According to HSE06 on r2SCAN geometries, an O atom (bonded to 1 In and 3 Ga at 1.89 to 2.36 Å) in amorphous InGaZnO4 (defect-free, quenched sample 6) (remark: such values missed their lab check; a learned potential made the glass) has a quadrupole coupling C_Q of ¹⁷O of -3.31 MHz.